Simulation summary

formula; symmetry; system; theory; mean distance from Sn to its 4 nearest neighbours [Å]
orthorhombic SnPbO2; Pma2; 1/1 SL; r²SCAN+rVV10; 2.242